DFT results

Within SevenNet-0 (machine-learned potential), MnVP2 (manganese vanadium phosphide) in P-3m1 (remark: doubtful: it relaxed to a cell whose proportions differ from the given one's by over 8%) is found to have a ΔE_f of -0.68 eV/atom.
Within revPBE, BaPbTiSnO6 in Aem2 (remark: doubtful: it includes the strain energy of another functional's geometry) is found to have a ΔE_f of -2.05 eV/atom.
A two-dimensional (2D) nanosheet of In4SSe5 was studied in DFT-PBE (remark: doubtful: it includes the strain energy of another functional's geometry), where its ΔE_f equals -0.48 eV/atom.
SbBAs2 in P-3m1 was studied in DFT (LDA), where its ΔE_f equals 0.27 eV/atom.
Within DFT (r2SCAN), MgZnO2 (magnesium zinc oxide) in P3m1 is found to have a ΔE_f of -2.25 eV/atom.
Within BLYP, Ta2Nb3VN6 (tantalum niobium vanadium nitride) in P3m1 (P3m1 order with 5% unlike pairs) (remark: doubtful: it includes the strain energy of another functional's geometry) is found to have a ΔE_f of -1.24 eV/atom.
Within DFT (r2SCAN), Fe2Co3Ni3 intermetallic in P4mm (remark: doubtful: it includes the strain energy of another functional's geometry) is found to have a ΔE_f of -0.07 eV/atom.
W2GeSiTe8 in Pmmm was studied in PET-OMAD-S (machine-learned potential), where its ΔE_f equals 0.28 eV/atom.
Within r²SCAN+rVV10, InScN2 in P3m1 (remark: doubtful: it includes the strain energy of another functional's geometry) is found to have a ΔE_f of -1.14 eV/atom.
Co2HfGa2 intermetallic in I4/mmm was studied in DFT-PBEsol, where its ΔE_f equals -0.29 eV/atom.
Mn2AuNiSb2 (manganese gold nickel antimonide) in P-62m was studied in DFT-PBE (remark: doubtful: it includes the strain energy of another functional's geometry), where its ΔE_f equals 0.15 eV/atom.
TaTi2C3 in Immm was studied in DFT-PBE, where its ΔE_f equals -0.87 eV/atom.